DFT results

PBEsol ΔSCF on r2SCAN+rVV10 geometries gives a surface Al atom (bonded to 5 O; 2.5 Å below the adsorbate-free surface's top heavy atom) beside reacted InMe3 (split into C2H6In (on O) and CH3 (on Al)) on bare amorphous Al2O3 (coverage 0.90 per nm²) (remark: its lab check passed, but had no case like this; one small patch, and a learned potential made the glass; other products may be lower) an Al 2p3/2 chemical shift referenced to the substrate's own Al 2p3/2 line of 0.50 eV.